{"formula": "CoSi2", "sg": "Fm-3m, No. 225", "case": "V_Si–Ar complex, 4 Co and 6 Si around the argon atom", "xc": "r²SCAN", "Bader charge on Ar [e]": -0.14, "volume of the Ar atom's Bader basin [Å³]": 14.6}
{"formula": "MgSiO3 glass", "case": "one Ar atom, static geometry at the minimum-energy site of one simulation cell, centre 2.27 Å from the closest atom of the guest-free glass, closest contact Ar···O = 2.66 Å", "xc": "r2SCAN+rVV10", "remark": "a learned potential made the glass", "Bader charge on Ar [e]": -0.03, "largest shift in position of a host atom [Å]": 0.46, "glass-network distortion energy ΔE_dist [eV]": 0.33}
{"formula": "RhSi", "sg": "Pnma, No. 62", "case": "Ar at an interstitial site, another low-energy configuration, substitutional Ar on the Si sublattice with the ejected Si left off-lattice, Ar with 6 Rh and 1 Si neighbors and 0.51 Å from the closest Si site of the perfect crystal", "xc": "r²SCAN", "Bader charge on Ar [e]": -0.10, "volume of the Ar atom's Bader basin [Å³]": 14.3}